First-principles data

Crystal, Space group, System, Theory, Remark, Substitution energy [eV]
CdGa4P4S, Cm, "Ge substituting for Ga (site 2 of 4), 1 in 12", MACE-MPA-0 (machine-learned potential), -, 0.99
MgZn5Te6, P3m1, "Au substituting for Zn (site 2 of 5), 1 in 15", DFT-r2SCAN, -, 1.66
Ti2ZnN, P63/mmc, "Al substituting for Zn, 1 in 8", DFT-HSE06, -, -0.70
Ru5Rh2Al7, "P2/m, No. 10", "iron substituting for rhodium, 1 of 4 replaced", DFT-r2SCAN, -, 1.54
rhombohedral perovskite LaCuO3, -, "chlorine substituting for oxygen, 1 of 24 replaced", DFT-r2SCAN, doubtful, 2.16
SrGe2O5, "C2/c, No. 15", "indium substituting for germanium (6-fold site), 1 of 8 replaced", r2SCAN+D3(BJ), -, 1.97
Cs2ScCl5, P4/mmm, "Se substituting for Cl (6-fold site), 1 in 20", AM05, doubtful: it includes the strain energy of another functional's geometry, 3.03
Ca3MgO4, "Pmmm, No. 47", "lithium substituting for magnesium, 1 of 4 replaced", r2SCAN+D3(BJ), -, 3.43
Pd5AuIn3, "P6_3/mcm, No. 193", "lithium substituting for palladium (14-fold site), 1 of 20 replaced", r2SCAN+SOC, doubtful: it includes the strain energy of another functional's geometry, -0.14
La3Ir8In, R3m, "Sn substituting for In, 1 in 4", SevenNet-0 (machine-learned potential), -, 0.15
Y3Cu2Ga7, "C2/m, No. 12", "zinc substituting for gallium (7-fold site), 1 of 21 replaced", DFT-HSE06, doubtful: it includes the strain energy of another functional's geometry, 0.27
ordered SnS1.5Te0.5, "Pm, No. 6", "germanium substituting for tin (site 2 of 4), 1 of 8 replaced", HSE06+D3(BJ), -, 1.02
ordered GaP0.2Sb0.8, "I-4, No. 82", "silicon substituting for gallium (next to 4 Sb), 1 of 20 replaced", DFT-HSE06, doubtful: it includes the strain energy of another functional's geometry, 1.48
Ba2LaNbO6, "R-3, No. 148", "molybdenum substituting for niobium, 1 of 4 replaced", DFT-r2SCAN, -, 3.33
Cr3AgO8, P-1, "Mn substituting for Cr (6-fold site), 1 in 9", DFT-HSE06, -, 1.33
Sb2SeTe2, "P-1, No. 2", "arsenic substituting for selenium (6-fold site), 1 of 6 replaced", rev-vdW-DF2, -, 1.00